rock-salt hafnium mononitride / DFT-PBEsol / density of states within about 0.2 eV of the Fermi energy: 0.302 states/eV per atom / mean magnitude of the group velocity on the Fermi surface: 10.95 10⁵ m/s / Voigt–Reuss–Hill shear modulus: 168.9 GPa / VRH Young's modulus: 424.9 GPa / C11: 651.4 GPa / C12: 112.3 GPa [experiment: shear modulus 202 GPa (cubic), Young's modulus 420 GPa (ceramic, 298 K, stoichiometric, porosity unknown), C11 679 GPa (rock salt), C12 119 GPa (rock salt)]